{"compound": "ZnEt2 adsorbed on a free sheet of graphene", "system": "molecular adsorption, coverage 0.77 nm⁻²", "method": "r2SCAN+rVV10", "shortest non-bonded adsorbate Zn to surface C distance [Å]": 3.46}